DFT results

DFT (r2SCAN) run on full-Heusler MnNi2Ge finished: formation energy from the elements = -0.29 eV per atom
DFT (r2SCAN) run on Co6ScAs4 [#187] finished: formation energy from the elements = -0.34 eV per atom
DFT (r2SCAN) run on Sn2AuNi [#164] finished: formation energy from the elements = -0.20 eV per atom
DFT (r2SCAN) run on Al8As7N [#216] finished: formation energy from the elements = -0.59 eV per atom
DFT (r2SCAN) run on Sc6Rh2Sn [Immm] finished: formation energy from the elements = -0.69 eV per atom
r²SCANh run on SnTi5Zn4O16 [#1], without spin polarization finished: formation energy from the elements = -2.62 eV per atom
hybrid DFT (HSE06) run on MgCu2GeSe4 [#31] finished: formation energy from the elements = -0.62 eV per atom
DFT (r2SCAN) run on Bi16Zr7SiO40 [Cm] finished: formation energy from the elements = -2.08 eV per atom
DFT (r2SCAN) run on W2NdCsO8 [#15] finished: formation energy from the elements = -2.75 eV per atom
DFT (r2SCAN) run on In4Pt4Dy [#194] finished: formation energy from the elements = -0.83 eV per atom
hybrid DFT (HSE06) run on Sb2Si3O9 [#176] finished: formation energy from the elements = -2.33 eV per atom
DFT (PBEsol) run on La16VSi11 [P-4] finished: formation energy from the elements = -0.52 eV per atom
DFT (r2SCAN) run on NiCs2As2 [#63] finished: formation energy from the elements = -0.55 eV per atom
DFT (r2SCAN) run on PtScSi2 [#62] finished: formation energy from the elements = -0.90 eV per atom
DFT (r2SCAN) run on Mn9Co8Al18Ge [C2/m] finished: formation energy from the elements = -0.34 eV per atom
DFT (r2SCAN) run on ZnSiAsP [I212121] finished: formation energy from the elements = -0.33 eV per atom
r²SCAN+rVV10 run on CdLi2Cl4 [#74] finished: formation energy from the elements = -1.82 eV per atom
r²SCAN+rVV10 run on Zr5SiSb3 [#193] finished: formation energy from the elements = -0.93 eV per atom
r²SCAN+rVV10 run on Nb2Te2Se [#12] finished: formation energy from the elements = -0.71 eV per atom
r²SCAN+rVV10 run on SnHgCu2Te2Se2 [#42] finished: formation energy from the elements = -0.23 eV per atom
DFT (r2SCAN) run on Sr2OTe [#129] finished: formation energy from the elements = -2.51 eV per atom
DFT (r2SCAN) run on GaTcSi [#129] finished: formation energy from the elements = -0.50 eV per atom
r²SCAN+rVV10 run on Ca2Mg(CO3)3 [P31c] finished: formation energy from the elements = -2.40 eV per atom
rev-vdW-DF2 run on Sn3TiO8 [#71] finished: formation energy from the elements = -2.12 eV per atom
DFT (r2SCAN) run on Ti4CuN2 [R-3m] finished: formation energy from the elements = -1.18 eV per atom
r²SCAN+rVV10 run on Cd7ZnSn8As12P4 [P1], no spin finished: formation energy from the elements = -0.18 eV per atom
DFT (r2SCAN) run on YAu6Si2 [P4/mmm] finished: formation energy from the elements = -0.36 eV per atom
DFT (r2SCAN) run on Cu3Pt2Sm [#191] finished: formation energy from the elements = -0.58 eV per atom
r²SCAN+rVV10 run on AgZnGaSe3 [Cm] finished: formation energy from the elements = -0.60 eV per atom
r²SCAN-L run on Ga2Cu2Pa [#129] finished: formation energy from the elements = -0.29 eV per atom
BEEF-vdW run on Al2Ag3Rb [#63] finished: formation energy from the elements = -0.07 eV per atom
hybrid DFT (HSE06) run on ZnBa2As2 [#72] finished: formation energy from the elements = -1.10 eV per atom